Computed values

compound	symmetry	theory	electronic DOS in a window of about ±0.2 eV centered on the Fermi energy [states/eV per atom]
ordered LaGe0.25Si0.75	No. 25	GGA-PBEsol	0.899